Calculated properties

We ran r2SCAN+rVV10//rev-vdW-DF2 on BOC(CH3)(CHC(CH3)(O))* → acac* + B* on the Ir(211) surface (acac: acetylacetonate) (remark: the same calculation in rev-vdW-DF2 missed its lab check) and found that its ETS − EIS, with the adsorbed reactant as initial state is 1.14 eV.